{"compound": "epsilon-HFeO2", "space_group": "Pmn21", "method": "LDA", "computed energy gap [eV]": 0.00}
{"compound": "monoclinic Ge3Sb2Se3Te3", "space_group": "No. 12", "method": "PBEsol", "unit-cell parameter a [Å]": 13.04, "cell parameter along the b axis [Å]": 5.739, "c-axis lattice parameter [Å]": 8.210, "crystallographic density D_x [g/cc]": 6.215, "mean nearest-neighbour distance [Å]": 2.793, "∠(a, c) of the conventional cell [°]": 109.9}
{"compound": "orthorhombic NiPdSi2", "space_group": "No. 25", "system": "-1.5% strain applied along the [001] axis", "method": "PBEsol", "V/N [A^3/atom]": 12.6}
{"compound": "trigonal CdHg2Te3", "space_group": "No. 156", "system": "in the Hg2ZnTe3 lattice", "method": "PBEsol", "remark": "doubtful: the k-mesh, or the interpolation on it, may be too coarse", "Voigt–Reuss–Hill shear modulus [GPa]": 10.24, "Young's modulus (Voigt–Reuss–Hill average) [GPa]": 28.99, "elastic stiffness c11 [GPa]": 74.58, "elastic stiffness c12 [GPa]": 52.92, "elastic stiffness c13 [GPa]": 44.53, "elastic stiffness c33 [GPa]": 81.40}